First-principles data

Within MS-B86bl, trigonal CV<sub>2</sub> (space group P-3m1) (-2.4% uniaxial strain parallel to [11-20]) (remark: doubtful) is found to have an average Fermi velocity of 2.307 10⁵ m/s.
tetragonal TaNb<sub>2</sub>Al (space group P4/mmm) was studied in MS0 (remark: doubtful), where its average Fermi velocity equals 3.268 10⁵ m/s.
Within hybrid DFT (HSE06), trigonal VTaP<sub>2</sub> (space group P-3m1) (in the VWP<sub>2</sub> lattice) (remark: doubtful) is found to have an average Fermi velocity of 3.482 10⁵ m/s.
tetragonal ZrZnAl<sub>2</sub> (space group P4/mmm) was studied in DFT (r2SCAN) (remark: doubtful), where its average Fermi velocity equals 8.604 10⁵ m/s.
Within SOGGA11, cubic MgScPdSn (space group F-43m) (remark: doubtful) is found to have an average Fermi velocity of 5.621 10⁵ m/s.
Within DFT (r2SCAN), ScIn2Al (space group P4/mmm) (remark: doubtful) is found to have an average Fermi velocity of 6.155 10⁵ m/s.
orthorhombic CaYGaSi (space group Amm2) was studied in HSE03 (remark: doubtful), where its average Fermi velocity equals 3.065 10⁵ m/s.
rhombohedral BaIrNiCu (space group R3m) (under biaxial strain of +0.8% in the (0001) plane) was studied in DFT (LDA) (remark: doubtful), where its average Fermi velocity equals 2.242 10⁵ m/s.